Simulation summary

Compound; Symmetry; Case; Method; Remark; Energy of substitution [eV]
cubic O3Re; -; vanadium at the rhenium position, 1 in 8; DFT-PBE; doubtful; -1.59
Pt3S2Se4; P-3m1; Bi substituting for Pt (next to 6 Se), 1 in 12; DFT-PBE; doubtful: it includes the strain energy of another functional's geometry; 1.07
PtSeTe; P3m1; Bi_Te, 1 in 9; PET-MAD-S 1.6 (machine-learned potential); doubtful: it relaxed to a cell whose proportions differ from the given one's by over 8%; 0.06
Si13Sn; R3; B_Si (site 4 of 5), 1 in 26; DFT-r2SCAN; -; 0.89
AgBaBi; P6_3/mmc; Rb_Ba, 1 in 8; PET-OMAD-S+D3(BJ) (machine-learned potential); -; 1.62
ordered Sn0.75Ge0.25O2; Pmmm; Bi_Sn (site 1 of 3), 1 in 6; DFT-PBEsol; -; 2.86
ordered SnSi1.5Ge1.5C; Cm; Ga_Sn (3-fold site), 1 in 6; DFT (LDA); -; -0.51
wulfenite (MoO4Pb); I4_1/a; W_Mo, 1 in 4; DFT-PBE; doubtful: it includes the strain energy of another functional's geometry; -0.39